Formula  Symmetry  Case  Method  Remark  Result
PbMn2F6  P-31m  -  DD-r2SCANH  -  net magnetic moment μ 1.11 μB per atom
rhombohedral La4RhAg2In  R-3m  -  MACE-MPA-0 (machine-learned potential)  -  average volume per atom 27.3 Å³/atom
hexagonal PtCu6Ge  P-6m2  -  SevenNet-l3i5 (machine-learned potential)  without LO-TO splitting  highest-frequency Γ mode without LO–TO splitting 230 cm-1
monoclinic YScTaNbO8  P2  +3% uniaxial strain along [100]  DFT-HSE06  -  theoretical minimum vertical band gap 5.365 eV
NbPtS3Se  P3m1  -  r2SCAN+rVV10+SOC  -  average DOS within approximately ±0.2 eV of the Fermi level 0.381 states/eV per atom
rhombohedral In2B2Al3P7  R3m  -  GFN1-xTB (tight binding)  -  average volume per atom 20.1 Å³/atom
rhombohedral C4F6  R-3m  +3% biaxial strain in the (0001) plane, other dimensions held  PBEsol+D3(BJ)  without LO-TO splitting  highest-frequency Γ mode without LO–TO splitting 2339 cm-1
C26H12Cl4GaSe14  P21/m  -  rVV10  -  theoretical Eg 0.00 eV
trigonal Ba3FeTa2O9  P-3m1  +1.5% biaxial strain in the (0001) plane  DFT-PBEsol  -  average DOS within approximately ±0.4 eV of the Fermi level 0.205 states/eV per atom; spin polarization ratio near the Fermi energy -99.95 %; maximum site-projected spin moment 3.568 μB; E(ε) − E(0) 5.607 meV per atom; avg. in-plane stress (+ = tension) 4.334 GPa
tetragonal HfTiNbPb  P4mm  -  DFT-r2SCAN  -  K0 120 GPa
orthorhombic Ta2Ni3PdAu2  Ibam  Ibam order with 25% unlike pairs  DFT-HSE06  doubtful: it includes the strain energy of another functional's geometry  energy relative to the C222 ordering -31.11 meV per atom
monoclinic Zn3AsCl3  Pm  -  DFT-r2SCAN  -  theoretical Eg 1.58 eV